First-principles data

compound; symmetry; system; method; remark; calculated smallest direct gap [eV]; lab value
CdAlS2Cl; P2/m; at 1.5 GPa; HSE06@PBE; -; 2.560; -
Sr3SiSe; P3m1, #156; -; GW (G0W0@LDA); -; 1.205; -
LuScO3; P3m1, #156; -; GW (G0W0@PBE); doubtful; 4.553; -
BiSbAs2O8; Pm, #6; +3% uniaxial strain along [001]; PBE; -; 3.085; -
Ga3Al2P4As; Cm; -; LDA; -; 1.737; -
Sn5Si7; P3m1, #156; -0.8% biaxial strain in the (10-10) plane; HSE06; -; 0.253; -
β-GeTe; -; -; HSE06; doubtful: the step to a band edge, which was taken from another method's bands, may not hold here; 0.577; -
AlN; -; -; GW (G0W0@PBE); -; 5.800; band gap = 6.1 eV (direct)
Ag2S; Pn-3m, #224; -; PBE0@PBE; -; 3.312; Ag2S (low-temperature monoclinic, P21/c): band gap = 1.0 eV (298 K)
Li2AgN; P4/mmm, #123; -; LAK; -; 1.260; -
Mo2S3Te; P3m1; -1.5% uniaxial strain along [0001]; PBE+D3(BJ); -; 0.971; -
Bi2Br2ClI3; -; atomically thin sheet; HSEsol; -; 3.521; -